- LaAg8Zn4 (I4/mmm, #139), magnesium atom occupying a silver lattice site (12-fold site), 6.25% Mg: EV93 DOS within ~0.4 eV of EF 0.407 states/eV per atom
- YCoSi (P4/nmm, #129), neutral yttrium monovacancy, 24-atom cell: DFT-r2SCAN DOS within ~0.4 eV of EF 0.622 states/eV per atom
- IrRhNiAl3 (P3m1, #156), neutral rhodium monovacancy, 36-atom cell: SOGGA DOS within ~0.4 eV of EF 0.436 states/eV per atom
- Ba5Zn3Cd3 (P-6m2, #187): r2SCAN+D4 DOS within ~0.4 eV of EF 0.865 states/eV per atom
- ScNi6Ge4 (P-6m2, #187), tin atom occupying a germanium lattice site (9-fold site), 1 in 12: r2SCAN+SOC DOS within ~0.4 eV of EF 0.496 states/eV per atom
- LaPt2Au2 (Immm, #71): DFT-HSE06 DOS within ~0.4 eV of EF 0.255 states/eV per atom, VRH shear modulus G 21.56 GPa, Hill Young's modulus EH 61.17 GPa, largest normal-mode wavenumber at the simulation cell's Brillouin-zone center 185.8 1/cm, Poisson's ratio from the Hill-averaged bulk and shear moduli 0.419, isotropic aggregate VP 3.212 km/s
- RhIn5 (Pmma), Tl substituting for In (site 2 of 4), 1 in 20: vdW-DF-cx DOS within ~0.4 eV of EF 0.369 states/eV per atom
- V5RhPt4 (P4/mmm, #123), zinc atom occupying a platinum lattice site (site 1 of 2), 12.5% Zn: BEEF-vdW DOS within ~0.4 eV of EF 1.028 states/eV per atom